DFT results

* bare (100) face of TiN, reaction Mo(NMe2)4 → C8H23MoN4* + H* (by C-H scission, on the surface's metal atoms; Mo(NMe2)4 = tetrakis(dimethylamido)molybdenum) at a full inhibitor layer of bis(dimethylamino)dimethylsilane (bound by SiMe2(NMe2)2 → SiC4H12N* + C2H6N*; 1.1 per nm²), 1.78 nm² periodic slab, gas held at 10 Pa: transition-state theory on optB88-vdW//r2SCAN+rVV10 (remark: not checked against measurements; assumes that the H is carried off; its electronic state is in doubt; other bonds change too; with estimated vibrations) log10 of net reaction events per site per second at 150 °C, disregarding competing reactions -16.8, log10 of net reaction events per site per second at 250 °C, disregarding competing reactions -14.9, log10 of net reaction events per site per second at 350 °C, disregarding competing reactions -13.5
* amorphous SiO₂ with 4.1 OH/nm², reaction O-[C3H9Si]* + MoO2Br2 → O-MoO2Br* + [C3H9Si]Br at a full inhibitor layer of (dimethylamino)trimethylsilane (bound by SiMe3(NMe2) + H* → SiC3H9* + C2H7N; 2.8 per nm²), less one molecule per cell,, 1.45 nm² periodic slab, gas held at 10 Pa: transition-state theory on rev-vdW-DF2//r2SCAN+rVV10 (remark: not checked against measurements; one patch of a glass that a learned potential made; the slab has a lower form; with estimated vibrations) log10 of net reaction events per site per second at 250 °C, disregarding competing reactions -13.0, log10 of net reaction events per site per second at 400 °C, disregarding competing reactions -10.3, log10 of net reaction events per site per second at 550 °C, disregarding competing reactions -8.4
* amorphous Si₃N₄ with 4.3 NH₂ and 4.3 NH per 100 Å² of surface, reaction MoOF4 → MoOF3* + F* at a full inhibitor layer of acetic acid (bound by AcOH + NH2* → C2H3O2* + NH3; 4.3 per nm²), less one molecule per cell,, 1.16 nm² periodic slab, gas held at 10 Pa: transition-state theory on optB88-vdW//r2SCAN+rVV10 (remark: not checked against measurements; from a constrained structure, not a true saddle; its edge-sharing tetrahedra may be unusually reactive; one patch of a glass that a learned potential made; other bonds change too; the product can fall back, so it assumes a further step that takes 1 s; the slab has a lower form; the true top may be higher; with estimated vibrations) log10 of net reaction events per site per second at 250 °C, disregarding competing reactions 1.1, log10 of net reaction events per site per second at 400 °C, disregarding competing reactions -1.7, log10 of net reaction events per site per second at 550 °C, disregarding competing reactions -3.7
* amorphous Al₂O₃ with 7.2 OH/nm², reaction O-H* + SiH2Cl2 → O-SiH2Cl* + HCl, 1.11 nm² periodic slab, gas held at 10 Pa: transition-state theory on HSE06-D3(BJ)//r2SCAN+rVV10 (remark: r2SCAN+rVV10 missed its lab check on sticking probabilities; includes a surface proton's move; one patch of a glass that a learned potential made; other bonds change too; the saddle covers only part of the step; the slab has a lower form) log10 of net reaction events per site per second at 150 °C, disregarding competing reactions 4.4, log10 of net reaction events per site per second at 250 °C, disregarding competing reactions 4.4, log10 of net reaction events per site per second at 350 °C, disregarding competing reactions 4.3, log10 of net reaction events per site per second at 450 °C, disregarding competing reactions 4.3